formula & system & functional & remark & result \\
\hline
amorphous In-Ga-Zn oxide (In:Ga:Zn = 5:1:3) & O atom (neighbours Zn at 1.91 Å (which has 4 O), Zn at 1.93 Å (4 O), In at 2.12 Å (4 O); 2.85 Å from the defect) at an O vacancy holding two H (charge 0; as two H on metals; the missing O was bonded to 2 In, 1 Ga and 1 Zn; nearest metals Zn at 2.1 Å, Ga at 2.1 Å, In at 2.2 Å, In at 2.3 Å and In at 3.4 Å) & r²SCAN ΔSCF & not checked against measurements; a learned potential made the glass & O 1s XPS binding energy shift vs. the mean over O atoms in the defect-free film -0.76 eV \\
a-Al₂O₃ between two W(110) contacts (6.2 extra O/nm²) & O atom (bonded to 1 Si at 1.61 Å and 2 Al at 1.83 to 1.97 Å; bonded to the added Si; 3.8 Å into the amorphous Al2O3 from the electrode's outer plane) at Si on Al's site (3.1 Å into the amorphous Al2O3 from the electrode's outer plane) in a stack & r²SCAN ΔSCF & atoms' shifts narrowly missed their lab check; one small model of the interface; the stack has a lower, rebuilt form; includes a wider rearrangement of the stack; the shift's zero is unsure by a few tenths of an eV & ΔBE(O 1s) vs. the defect-free a-Al₂O₃ average at 3–5.5 Å from the metal 0.83 eV \\